crystal  space group  system  theory  result
Hf2Ti2PdCu  No. 65  -3.6% (001) biaxial strain, out-of-plane dimension fixed  GGA-PBEsol  density of states within about 0.2 eV of the Fermi energy 0.607 states/eV per atom; strain energy 46.72 meV/atom; average of the two in-plane principal stresses (tension taken as positive) -13.08 GPa
La3Si2  P4/mbm  on the lattice of Pu3Si2  LDA  density of states within about 0.2 eV of the Fermi energy 1.054 states/eV per atom
Nb5CuAl4  No. 123  -0.8% (110) biaxial strain  LDA  density of states within about 0.2 eV of the Fermi energy 0.609 states/eV per atom
Ag2Al  Pmmn  -  HSE  density of states within about 0.2 eV of the Fermi energy 0.285 states/eV per atom